r2SCAN run on ZrMnNa₂Se₄ (space group P2/m), neutral v_Na center (site 1 of 2), 32-atom supercell (remark: not the ground state) finished: calculated widest gap near the Fermi level = 0.216 eV, calculated gap between filled and empty levels = 0.000 eV
r2SCAN+rVV10 run on two-layer pseudowollastonite (CaSiO3) (space group C2/c), Sr substituting for Ca (site 2 of 2), 1 in 6 finished: calculated widest gap near the Fermi level = 5.344 eV, calculated gap between filled and empty levels = 5.344 eV
GW (G₀W₀@PBE) run on cubic potassium metatantalate, As_Ta center, doped with 25% arsenic finished: calculated widest gap near the Fermi level = 3.440 eV, calculated gap between filled and empty levels = 3.440 eV; vs observed: KTaO3 (Pm-3m): band gap = 3.6 eV (n-type)
mTASK run on potassium octahydridotriborate (space group Cmcm) finished: calculated widest gap near the Fermi level = 8.741 eV, calculated gap between filled and empty levels = 8.741 eV